Calculated properties

C15 Ir2Sc, in the unit cell of UIr2 / CHGNet 0.3.0 (machine-learned potential) / shear modulus (Hill average) 31.84 GPa / Young's modulus (Hill average) 90.47 GPa / elastic constant C11 214.8 GPa / elastic constant C12 177.8 GPa / elastic constant C44 45.76 GPa / Poisson's ratio (Hill average) 0.421
ZrCaSO6 in P312 / PET-OMat-S (machine-learned potential) / shear modulus (Hill average) 48.68 GPa / Young's modulus (Hill average) 126.7 GPa / elastic constant C11 248.5 GPa / elastic constant C12 135.2 GPa / elastic constant C13 45.20 GPa / elastic constant C33 119.5 GPa
KTlZn2P2 in P-3m1 / PET-OMat-S (machine-learned potential) / shear modulus (Hill average) 23.99 GPa / Young's modulus (Hill average) 59.30 GPa / elastic constant C11 103.1 GPa / elastic constant C12 32.45 GPa / elastic constant C13 13.88 GPa / elastic constant C33 45.01 GPa
TiGeO4 in Cmmm / rigid-ion Morse (force field) / shear modulus (Hill average) 146.4 GPa / Young's modulus (Hill average) 368.2 GPa / Poisson's ratio (Hill average) 0.257 / longitudinal speed of sound in a polycrystal 9.331 km/s / transverse speed of sound in a polycrystal 5.335 km/s / elastic Debye temperature 821.2 K
InSb3STe5 in Cm / rVV10 / shear modulus (Hill average) 14.86 GPa / Young's modulus (Hill average) 38.45 GPa / Poisson's ratio (Hill average) 0.294
CoTi3Hf3Sb2 in P-62m, in the unit cell of Hf3Zr3CoSb2 / PET-OMat-S (machine-learned potential) / shear modulus (Hill average) 43.15 GPa / Young's modulus (Hill average) 109.8 GPa / elastic constant C11 152.0 GPa / elastic constant C12 62.16 GPa / elastic constant C13 53.07 GPa / elastic constant C33 100.3 GPa
GaPtSc2 in P4/mmm, in the unit cell of Sc2CoGa / MACE-MPA-0 (machine-learned potential) / shear modulus (Hill average) 42.10 GPa / Young's modulus (Hill average) 115.4 GPa / elastic constant C11 172.1 GPa / elastic constant C12 144.7 GPa / elastic constant C13 133.7 GPa / elastic constant C33 169.1 GPa
W2CrTaC3 in R3m / PET-OMat-S (machine-learned potential) / shear modulus (Hill average) 111.4 GPa / Young's modulus (Hill average) 297.0 GPa / elastic constant C11 485.9 GPa / elastic constant C12 200.5 GPa / elastic constant C13 221.2 GPa / elastic constant C33 409.6 GPa
In4AgNi2 in R-3m / MACE-MPA-0 (machine-learned potential) / shear modulus (Hill average) 23.99 GPa / Young's modulus (Hill average) 63.79 GPa / elastic constant C11 89.19 GPa / elastic constant C12 47.41 GPa / elastic constant C13 46.97 GPa / elastic constant C33 102.2 GPa
TlLuSe2 in R-3m / DFT-r2SCAN / shear modulus (Hill average) 26.51 GPa / Young's modulus (Hill average) 66.29 GPa / elastic constant C11 82.47 GPa / elastic constant C12 22.04 GPa / elastic constant C13 28.14 GPa
Al6C3N2 in R-3m / DFT-r2SCAN / shear modulus (Hill average) 116.7 GPa / Young's modulus (Hill average) 287.2 GPa / elastic constant C11 340.6 GPa / elastic constant C12 128.3 GPa / elastic constant C13 60.41 GPa / elastic constant C33 417.9 GPa
PbCuNd in P63/mmc / SevenNet-0 (machine-learned potential) (remark: not the ground state) / shear modulus (Hill average) 17.97 GPa / Young's modulus (Hill average) 49.14 GPa / elastic constant C11 102.6 GPa / elastic constant C12 69.55 GPa / elastic constant C13 46.57 GPa / elastic constant C33 61.99 GPa
C2H14F4O5SeZr in P-1 / SevenNet-0+D3(BJ) (machine-learned potential) / shear modulus (Hill average) 8.00 GPa / Young's modulus (Hill average) 21.28 GPa / Poisson's ratio (Hill average) 0.330
CuAuPt4Co2 in P4mm / EAM (force field) / shear modulus (Hill average) 51.52 GPa / Young's modulus (Hill average) 143.0 GPa / elastic constant C11 327.6 GPa / elastic constant C12 167.9 GPa / elastic constant C13 195.4 GPa / elastic constant C33 208.8 GPa
Co2FeGe4 in C2/m / MACE-MPA-0 (machine-learned potential) / shear modulus (Hill average) 49.20 GPa / Young's modulus (Hill average) 123.5 GPa / Poisson's ratio (Hill average) 0.255 / longitudinal speed of sound in a polycrystal 4.485 km/s / transverse speed of sound in a polycrystal 2.572 km/s / elastic Debye temperature 346.4 K
AlPSnS in P3m1 / DFT (LDA) / shear modulus (Hill average) 23.59 GPa / Young's modulus (Hill average) 58.38 GPa / elastic constant C11 112.5 GPa / elastic constant C12 28.66 GPa / elastic constant C13 22.55 GPa
Al5Ti4Ir in P4/mmm / PET-MAD-S 1.6 (machine-learned potential) / shear modulus (Hill average) 75.17 GPa / Young's modulus (Hill average) 187.6 GPa / elastic constant C11 237.4 GPa / elastic constant C12 52.99 GPa / elastic constant C13 93.72 GPa / elastic constant C33 165.7 GPa
Ti2HfZrRh12 in I4/mmm / PET-OMat-S (machine-learned potential) / shear modulus (Hill average) 113.9 GPa / Young's modulus (Hill average) 291.1 GPa / elastic constant C11 319.3 GPa / elastic constant C12 166.1 GPa / elastic constant C13 167.5 GPa / elastic constant C33 319.9 GPa
Li7Ag2 in P-31m / MACE-MPA-0 (machine-learned potential) / shear modulus (Hill average) 8.28 GPa / Young's modulus (Hill average) 22.46 GPa / elastic constant C11 44.25 GPa / elastic constant C12 19.59 GPa / elastic constant C13 13.19 GPa / elastic constant C33 55.35 GPa
K2NiF4-type dicalcium silicate / DFT-PBEsol / shear modulus (Hill average) 107.2 GPa / Young's modulus (Hill average) 264.9 GPa / elastic constant C11 283.6 GPa / elastic constant C12 92.30 GPa / elastic constant C13 109.8 GPa; vs measured: Ca2SiO4 (phase not stated): Young's modulus 140 GPa
CuPt2Co in P4/mmm / SevenNet-0 (machine-learned potential) / shear modulus (Hill average) 52.01 GPa / Young's modulus (Hill average) 142.0 GPa / elastic constant C11 274.5 GPa / elastic constant C12 122.1 GPa / elastic constant C13 143.0 GPa / elastic constant C33 223.7 GPa
Au3V in Pm-3m, in the unit cell of VPt3 / SOGGA (remark: doubtful) / shear modulus (Hill average) 40.07 GPa / Young's modulus (Hill average) 115.6 GPa / elastic constant C11 349.4 GPa / Poisson's ratio (Hill average) 0.442 / longitudinal speed of sound in a polycrystal 4.548 km/s / transverse speed of sound in a polycrystal 1.467 km/s
Pt2RhAg5 in P3m1 / MACE-MPA-0 (machine-learned potential) / shear modulus (Hill average) 40.82 GPa / Young's modulus (Hill average) 110.4 GPa / elastic constant C11 208.4 GPa / elastic constant C12 110.1 GPa / elastic constant C13 73.36 GPa / elastic constant C33 195.6 GPa
Mn2TiB4 in Immm / PET-OMat-S (machine-learned potential) / shear modulus (Hill average) 196.7 GPa / Young's modulus (Hill average) 472.6 GPa / Poisson's ratio (Hill average) 0.201 / longitudinal speed of sound in a polycrystal 9.664 km/s / transverse speed of sound in a polycrystal 5.910 km/s / elastic Debye temperature 953.3 K
Hg2MgSTe2 in I-4m2 / DFT-PBEsol / shear modulus (Hill average) 12.25 GPa / Young's modulus (Hill average) 33.64 GPa / elastic constant C11 68.93 GPa / elastic constant C12 26.15 GPa / elastic constant C13 38.51 GPa
C6H5FN2 in P-1 / r2SCAN+D3(BJ) / shear modulus (Hill average) 5.41 GPa / Young's modulus (Hill average) 14.16 GPa / Poisson's ratio (Hill average) 0.310
Ga2In3PAs4 in Cm / PET-OMAD-S (machine-learned potential) / shear modulus (Hill average) 29.44 GPa / Young's modulus (Hill average) 75.68 GPa / Poisson's ratio (Hill average) 0.285 / Vickers hardness (empirical estimate) 4.446 GPa / longitudinal speed of sound in a polycrystal 4.285 km/s / transverse speed of sound in a polycrystal 2.350 km/s
Co3Rh2 in I4/mmm / MACE-MPA-0 (machine-learned potential) / shear modulus (Hill average) 105.6 GPa / Young's modulus (Hill average) 274.6 GPa / elastic constant C11 390.8 GPa / elastic constant C12 100.3 GPa / elastic constant C13 198.3 GPa / elastic constant C33 279.4 GPa
InAl3P3As in P3m1, on the lattice of GaAl3P3As / DFT-PBEsol / shear modulus (Hill average) 37.40 GPa / Young's modulus (Hill average) 99.56 GPa / elastic constant C11 153.2 GPa / elastic constant C12 77.02 GPa / elastic constant C13 61.12 GPa
Pd6Pt2Fe in C2/m / MACE-MPA-0 (machine-learned potential) / shear modulus (Hill average) 63.30 GPa / Young's modulus (Hill average) 170.4 GPa / Poisson's ratio (Hill average) 0.346 / longitudinal speed of sound in a polycrystal 4.508 km/s / transverse speed of sound in a polycrystal 2.187 km/s / elastic Debye temperature 295.9 K
Sn4HfS4Se6 in P3m1 / PET-OMat-S+D3(BJ) (machine-learned potential) / shear modulus (Hill average) 18.45 GPa / Young's modulus (Hill average) 46.06 GPa / elastic constant C11 108.4 GPa / elastic constant C12 31.39 GPa / elastic constant C13 12.30 GPa / elastic constant C33 23.77 GPa
Zn2Ge2AsP2Sb in P1 / PET-MAD-S 1.6 (machine-learned potential) / shear modulus (Hill average) 39.51 GPa / Young's modulus (Hill average) 98.91 GPa / Poisson's ratio (Hill average) 0.252 / longitudinal speed of sound in a polycrystal 4.914 km/s / transverse speed of sound in a polycrystal 2.830 km/s / elastic Debye temperature 331.4 K